Simulation summary

Formula; Symmetry; Method; Remark; Highest-frequency Γ mode without LO–TO splitting [1/cm]
lanthanum bismuth scandium oxide (LaBi4ScO9); Cm; MACE-MPA-0 (machine-learned potential); without LO-TO splitting; 552